| formula | space group | theory | mean density of states in a window of roughly ±0.4 eV centred on E<sub>F</sub> [states/eV per atom] |
|---|---|---|---|
| Ir8Ni3 | C2/m | optB88-vdW | 1.209 |